- non-crystalline Zr₂Al₂O₇, reaction Zr-O + NH3 → Zr-NH2 + H-O of one molecule with one Zr-O bond, at one 2.17 Å bond picked for a low transition state, with the attacked Zr bonded to 7 O, and the leaving O to 1 Al and 2 Zr at angles of 99° and 138° to the bond, at the transition state: r2SCAN+rVV10 (remark: a learned potential made the glass; the attacked bond doesn't fully break) leaving-group distance d(Zr–O_lg) at the attacked Zr 2.47 Å, r(Zr_attacked–N_molecule) 2.36 Å, distance between the attacking molecule's nitrogen and the transferring hydrogen 1.42 Å, O(leaving)–H(transferred) distance 1.07 Å
- the reaction H2O* → OH* + H* on Rh(211) precovered with 1.7 (MeCp) per nm², 1.78 nm² cell: r2SCAN+rVV10//rev-vdW-DF2 (remark: not checked against measurements; the layer rearranges into a lower form than its reference; the layer has a lower arrangement that the search missed; the slab's lower magnetic state isn't used) reaction energy with each species adsorbed separately -0.79 eV
- indium gallium oxide (amorphous, 3 In per 1 Ga), O atom (neighbours Ga at 1.98 Å (which has 4 O), In at 2.15 Å (5 O), In at 2.22 Å (5 O), In at 2.27 Å (5 O); 2.7 Å from the defect) at an O vacancy (charge 0; the missing O was bonded to 4 In; nearest metals In at 1.5 Å, In at 2.2 Å, In at 2.2 Å, In at 2.5 Å and In at 3.7 Å), 1 eV broadening, energy scale calibrated to ZnO's measured peak: r2SCAN with a full core hole (remark: such values missed their lab check; a learned potential made the glass) leading-edge position of the O K-edge XAS at σ_abs = 0.25 Mb 531.39 eV, O K-edge absorption centroid position in the 528–548 eV window 538.17 eV, X-ray absorption peak energy E_p (O K edge, 1st of 2 peaks) 533.3 eV, E_peak (O K-edge XAS, 2nd of 2 peaks) 536.5 eV
- adatom on W(110), reaction W(CO)5* + CO(g) → W(CO)6* at the added W atom (originally bonded to 4 W), 1.77 nm² cell: RPBE//r2SCAN+rVV10 (remark: not checked against measurements; a state may be metastable) reaction energy of ligand uptake -0.58 eV
- Ta (110) surface, no adsorbates, etch step CF4(g) → CF (on 3 Ta) + 3 F (each on 3 Ta) (CF4 breaking its C-F bond), 1.23 nm² cell: RPBE//r2SCAN+rVV10 (remark: not checked against measurements) energy of adsorption before the reaction step (negative if bound) 0.08 eV, reaction energy relative to the separated reactants -5.64 eV
- aqueous cleavage of the Si-O bond of Si-OH at a bridgehead of the cage Si(OSiH2O)3SiH (a cluster model of SiO2) by H3PO4, 3 further explicit waters, etchant at 1 mol/L, associative path: r2SCAN-D4/SMD//B3LYP-D4 (remark: this method missed its lab check; the change with temperature is unreliable) base-10 logarithm of the per-bond Eyring rate in s⁻¹ at 80 °C and an etchant concentration of 1 mol L⁻¹ 1.8, base-10 logarithm of the per-bond Eyring rate in s⁻¹ at 160 °C and an etchant concentration of 1 mol L⁻¹ 1.7
- β-Si₃N₄ in No. 176, (Hᵢ + Ti(Si)) complex, net spin 1 μB at charge 0 and 0 μB at charge -1, in a metastable form at charge -1: HISS (remark: a lower electronic state was found; such values missed their lab check) reorganization energy in charge state 0, from the optimized geometry of charge state -1 1.00 eV, Huang–Rhys factor for lattice relaxation after the charge-state change -1 → 0, evaluated in charge state 0 19, effective phonon energy at charge 0, 0/-1 configuration coordinate 45 meV, reorganization energy in charge state -1, from the optimized geometry of charge state 0 0.79 eV, Huang–Rhys factor for lattice relaxation after the charge-state change 0 → -1, evaluated in charge state -1 15, effective phonon energy at charge -1, 0/-1 configuration coordinate 44 meV
- aqueous In-N scission with HF as the etching species (InCl₂(H₂O)-NHIn(OH)₂(H₂O) cluster for InN), 3 further explicit waters, etchant at 1 mol/L, a path on which the metal first binds the new group: r2SCAN-D4/SMD//B3LYP-D4 (remark: this method missed its lab check; the change with temperature is unreliable; the metal has fewer neighbors than in many solids, so may react far more easily than its film; the metal may hold too few waters; ωB97M-V's barriers on metals are below measured ones; forms with a further bridge, which can be much lower, were left out) base-10 logarithm of the per-bond Eyring rate in s⁻¹ at 80 °C and an etchant concentration of 1 mol L⁻¹ 5.1
- wurtzite ZnO, (V(O) + Na(Zn)) complex, charge 0, spin 1/2, about Cs symmetry, nucleus: O with 4 Zn at 1.93 to 1.99 Å, 1.93 Å from the atom with the most spin, mean of 2 alike: HSE06 (remark: this charge is never the stable one) ¹⁷O hyperfine coupling (A_xx + A_yy + A_zz)/3 -24.2 MHz, ¹⁷O anisotropic hfi parameter (A∥ − a)/2 -4.95 MHz, C_Q(¹⁷O) -0.63 MHz, EFG asymmetry (V_xx − V_yy)/V_zz 0.28, net unpaired spin inside the atomic Voronoi polyhedron 0.033 electrons, local s-channel spin population (PAW-sphere projection) 0.003 electrons
- anatase TiO2 in I41/amd, Y on Ti's site next to Y on Ti's site, charge -1, spin 1/2, about C1 symmetry, nucleus: O with 3 Ti at 1.93 to 1.97 Å, 2.76 Å from the atom with the most spin, mean of 2 alike: HSE06 ¹⁷O HFC principal value A_ii (lowest in magnitude) -1.89 MHz, ¹⁷O A-tensor eigenvalue of intermediate magnitude -2.00 MHz, principal component of A(¹⁷O) with the largest absolute value -13.5 MHz, core correction A_1c to the ¹⁷O Fermi-contact hyperfine coupling 3.02 MHz
- amorphous multicomponent oxide with In, Ga and Zn cations in a mole ratio of 3:1:1, In atom (bonded to 5 O; 3.88 Å from the defect) at interstitial H (charge -1; as a hydroxyl; nearest metals Ga at 2.4 Å, In at 2.5 Å, In at 2.6 Å, Ga at 2.9 Å and In at 3.1 Å): r2SCAN (remark: such values missed their lab check, which had only other elements; a learned potential made the glass; it may ionize in a larger cell; metals trap two of the electrons, and in HSE06 such forms are almost never as stable as charge +1; includes a lasting rearrangement of the glass) ¹¹⁵In quadrupolar coupling constant C_Q 126 MHz, electric-field-gradient (EFG) asymmetry η 0.42
- clean (11̄02) face of α-phase Al₂O₃, etch step (*Cl)2(*O)2AlCl → the surface without it + AlCl3(g) (AlCl3 leaving; once the site has reacted with 3 HCl), 1.22 nm² cell: HSE06-D3(BJ)//r2SCAN+rVV10 (remark: not checked against measurements; other bonds change too) ΔE_r (final state: separated products) 3.13 eV
- As-site-doped GaAs (F-43m) with 6.9×10²⁰ P atoms per cm³ (3.12% of that sublattice), periodic array of neutral dopants, at the undoped r2SCAN lattice, no spin-orbit coupling: TASK on r2SCAN geometries (remark: not checked against measurements) free-carrier-to-dopant ratio n_free/N_dop (carriers in host bands) 0.00
- polar orthorhombic Pca21 phase of HfO₂ in which yttrium replaces 6.25% of the cations, filling consecutive cation planes normal to c one at a time, and 1.56% of the oxygen atoms are removed for charge balance, stress-free, Hf30Y2O63 cell, uniform polarization reversal with the polar and spacer layers swapping roles: PBEsol (remark: the same calculation in r2SCAN+rVV10 missed its lab check; another path to the same state is lower; real films switch at far lower fields) homogeneous-switching coercive field from the path's steepest slope, forward 16.4 MV/cm, intrinsic coercive field from the maximum slope of the switching path, backward 15.2 MV/cm
- H transfer from adsorbed CH₃C(CH₂)CH₃ to the Mo/Si-terminated tetragonal MoSi₂(110) surface to give CH₃C(CH)CH₃* and H*: harmonic transition-state theory on RPBE//rev-vdW-DF2 log10 of the reverse rate coefficient in s⁻¹ per surface site at 300 °C, for unit coverages of the reacting species 9.0, log10 γ at 300 °C, γ = reaction probability per gas-surface collision -11.2
- SiH2CH3 adsorbed on Si-terminated Mo3Si(110) precovered with 11.1 C per nm², 1.35 nm² cell: RPBE//rev-vdW-DF2 (remark: the same calculation in rev-vdW-DF2 missed its lab check on clean surfaces; the surface itself rearranges; the layer rearranges into a lower form than its reference; may include a further rebuilding of the surface) formation energy w.r.t. CH₄(g) + SiH₄(g) + H₂(g) 0.09 eV, change in adsorbate binding energy from the clean surface (positive = weakened, negative = strengthened) 0.50 eV